First-principles data

* Mg3Se4 [P-3m1], gap: HSE06, wavelength: 310, period: 100, width: 30, height: 150: Meep, on r²SCAN+rVV10 with the gap of HSE06 310 nm extinction ratio as a wire-grid polarizer 11.8 dB, optical transmission through the wire-grid polarizer (WGP) at 310 nm 73 %
* OsGaAl [Fdd2], gap: HSE06, wavelength: 310, period: 100, width: 30, height: 150: Meep, on r²SCAN with the gap of HSE06 310 nm extinction ratio as a wire-grid polarizer 49.1 dB, optical transmission through the wire-grid polarizer (WGP) at 310 nm 46 %